Task: estimate the r²SCAN result for an O atom (bonded to 2 In, 1 Ga and 1 Zn; to 1 In, 1 Ga and 1 Zn without the defect; 2.91 Å from the defect) at an O vacancy (charge 0; the missing O was bonded to 2 In and 2 Zn; nearest metals In at 1.6 Å, In at 1.8 Å, Zn at 2.3 Å, Zn at 2.5 Å and Zn at 3.2 Å) in amorphous 3:1:1 indium-gallium-zinc oxide (remark: not checked against measurements; a learned potential made the glass; includes a lasting rearrangement of the glass; with the core hole its sign may differ).
Answer: O 1s binding energy shift without final-state effects, relative to the O average in the defect-free film -0.40 eV and defect-induced initial-state shift in the O 1s binding energy of the same atom 0.12 eV

Task: estimate the r²SCAN result for an O atom (bonded to 2 In and 1 Ga; to 3 In and 1 Ga without the defect; 2.15 Å from the defect) at an O vacancy (charge +2; the missing O was bonded to 2 In and 1 Ga; nearest metals Ga at 2.1 Å, In at 2.3 Å, In at 2.4 Å, In at 3.4 Å and In at 3.6 Å) in amorphous In-Ga mixed oxide with a molar In-to-Ga ratio of 2:1 (remark: not checked against measurements; a learned potential made the glass; without the cell's charged background, about 0.2 eV higher per unit of positive charge; with the core hole its sign may differ).
Answer: O 1s binding energy shift without final-state effects, relative to the O average in the defect-free film 0.54 eV and defect-induced initial-state shift in the O 1s binding energy of the same atom 0.54 eV

Task: estimate the r²SCAN result for an O atom (bonded to 1 In and 2 Ga; 2.81 Å from the defect) at an O vacancy holding two H (charge +2; as one H on metal and a hydroxyl; the missing O was bonded to 2 In and 1 Ga; nearest metals Ga at 1.8 Å, In at 2.1 Å, In at 2.5 Å, Ga at 2.9 Å and Zn at 3.1 Å) in amorphous 2:3:1 indium-gallium-zinc oxide (remark: not checked against measurements; a learned potential made the glass; without the cell's charged background, about 0.2 eV higher per unit of positive charge; with the core hole its sign may differ).
Answer: O 1s binding energy shift without final-state effects, relative to the O average in the defect-free film 0.90 eV and defect-induced initial-state shift in the O 1s binding energy of the same atom 0.39 eV

Q: What does r²SCAN give for an O atom (bonded to 3 Ga and 1 Zn; to 2 Ga and 1 Zn without the defect; 2.80 Å from the defect) at interstitial H (charge -1; as a hydroxyl; nearest metals Ga at 2.4 Å, Ga at 2.6 Å, Ga at 2.9 Å, Zn at 3.0 Å and Ga at 3.1 Å) in amorphous Ga-Zn oxide (Ga:Zn = 2:1) (remark: not checked against measurements; a learned potential made the glass; metals trap two of the electrons; without the cell's charged background, about 0.2 eV higher per unit of positive charge; with the core hole its sign may differ)?
A: The O 1s binding energy shift without final-state effects, relative to the O average in the defect-free film is 0.82 eV and the defect-induced initial-state shift in the O 1s binding energy of the same atom is 0.94 eV.

Task: estimate the r²SCAN result for an O atom (bonded to 1 In and 3 Zn; 3.91 Å from the defect) at an O vacancy holding one H (charge -1; as H on metal; the missing O was bonded to 1 Ga and 2 Zn; nearest metals Zn at 1.2 Å, Zn at 1.8 Å, Ga at 1.9 Å, Zn at 3.3 Å and Ga at 3.8 Å) in amorphous InGaZnO4 of low density (5.53 g/cm³) (remark: not checked against measurements; a learned potential made the glass; it may ionize in a larger cell; metals trap two of the electrons, and in HSE06 such forms are almost never as stable as charge +1; without the cell's charged background, about 0.2 eV higher per unit of positive charge; with the core hole its sign may differ).
Answer: O 1s binding energy shift without final-state effects, relative to the O average in the defect-free film -0.14 eV and defect-induced initial-state shift in the O 1s binding energy of the same atom -0.14 eV

Q: What does r²SCAN give for an O atom (bonded to 1 In and 2 Ga; 3.22 Å from the defect) at an O vacancy (charge 0; the missing O was bonded to 1 In and 2 Ga; nearest metals Ga at 1.7 Å, In at 1.8 Å, Ga at 2.4 Å, Ga at 3.4 Å and Ga at 3.4 Å) in amorphous In-Ga oxide (In:Ga = 1:2) (remark: not checked against measurements; a learned potential made the glass; it may ionize in a larger cell; with the core hole its sign may differ)?
A: The O 1s binding energy shift without final-state effects, relative to the O average in the defect-free film is -0.56 eV and the defect-induced initial-state shift in the O 1s binding energy of the same atom is -0.20 eV.

Q: What does r²SCAN give for an O atom (bonded to 1 Ga and 3 Zn; 3.36 Å from the defect) at an O vacancy holding two H (charge +2; as one H on metal and a hydroxyl; the missing O was bonded to 1 Ga and 2 Zn; nearest metals Ga at 1.7 Å, Zn at 2.1 Å, Zn at 2.1 Å, Zn at 2.9 Å and Zn at 3.8 Å) in amorphous Ga-Zn mixed oxide with a molar Ga-to-Zn ratio of 1:1 (remark: not checked against measurements; a learned potential made the glass; without the cell's charged background, about 0.2 eV higher per unit of positive charge; with the core hole its sign may differ)?
A: The O 1s binding energy shift without final-state effects, relative to the O average in the defect-free film is 0.54 eV and the defect-induced initial-state shift in the O 1s binding energy of the same atom is 0.39 eV.

Q: What does r²SCAN give for an O atom (bonded to 3 Ga; 2.76 Å from the defect) (the lower in shift of 2 such) at an O vacancy holding one H (charge -1; as H on metal; the missing O was bonded to 3 Ga; nearest metals Ga at 1.6 Å, Ga at 2.1 Å, Ga at 2.2 Å, Zn at 3.2 Å and Ga at 3.6 Å) in amorphous Ga-Zn mixed oxide with a molar Ga-to-Zn ratio of 5:1 (remark: not checked against measurements; a learned potential made the glass; metals trap two of the electrons; without the cell's charged background, about 0.2 eV higher per unit of positive charge; with the core hole its sign may differ)?
A: The O 1s binding energy shift without final-state effects, relative to the O average in the defect-free film is 0.23 eV and the defect-induced initial-state shift in the O 1s binding energy of the same atom is -0.17 eV.

Q: What does r²SCAN give for an O atom (bonded to 2 In and 2 Zn; 2.83 Å from the defect) at an O vacancy (charge 0; the missing O was bonded to 4 Zn; nearest metals Zn at 1.5 Å, Zn at 1.6 Å, Zn at 1.7 Å, Zn at 2.9 Å and Zn at 3.2 Å) in amorphous 5:1:6 indium-gallium-zinc oxide (remark: not checked against measurements; a learned potential made the glass; with the core hole its sign may differ)?
A: The O 1s binding energy shift without final-state effects, relative to the O average in the defect-free film is 0.02 eV and the defect-induced initial-state shift in the O 1s binding energy of the same atom is -0.01 eV.

Q: What does r²SCAN give for an O atom (bonded to 3 In and 1 Zn; 3.98 Å from the defect) at an O vacancy (charge +2; the missing O was bonded to 1 In and 2 Zn; nearest metals Zn at 2.0 Å, In at 2.1 Å, Zn at 2.4 Å, Zn at 3.4 Å and Zn at 3.4 Å) in amorphous In-Zn mixed oxide with a molar In-to-Zn ratio of 1:1 (remark: not checked against measurements; a learned potential made the glass; includes a lasting rearrangement of the glass; without the cell's charged background, about 0.2 eV higher per unit of positive charge; with the core hole its sign may differ)?
A: The O 1s binding energy shift without final-state effects, relative to the O average in the defect-free film is 0.01 eV and the defect-induced initial-state shift in the O 1s binding energy of the same atom is 0.09 eV.

Q: What does r²SCAN give for an O atom (bonded to 3 Ga; 2.82 Å from the defect) at an O vacancy holding one H (charge +1; as H on metal; the missing O was bonded to 3 Ga; nearest metals Ga at 1.7 Å, Ga at 1.9 Å, Ga at 2.8 Å, Ga at 2.9 Å and Ga at 3.2 Å) in amorphous Ga2O3 (remark: not checked against measurements; a learned potential made the glass; without the cell's charged background, about 0.2 eV higher per unit of positive charge; with the core hole its sign may differ)?
A: The O 1s binding energy shift without final-state effects, relative to the O average in the defect-free film is 0.86 eV and the defect-induced initial-state shift in the O 1s binding energy of the same atom is 0.37 eV.

Task: estimate the r²SCAN result for an O atom (bonded to 1 In, 1 Ga and 1 Zn; to 1 In, 2 Ga and 1 Zn without the defect; 2.06 Å from the defect) at an O vacancy (charge +2; the missing O was bonded to 1 In, 1 Ga and 1 Zn; nearest metals Zn at 1.8 Å, Ga at 2.0 Å, In at 2.6 Å, In at 3.3 Å and In at 3.4 Å) in amorphous 3:1:2 indium-gallium-zinc oxide (remark: not checked against measurements; a learned potential made the glass; the structure isn't a minimum in HSE06; without the cell's charged background, about 0.2 eV higher per unit of positive charge; with the core hole its sign may differ).
Answer: O 1s binding energy shift without final-state effects, relative to the O average in the defect-free film 0.05 eV and defect-induced initial-state shift in the O 1s binding energy of the same atom 0.17 eV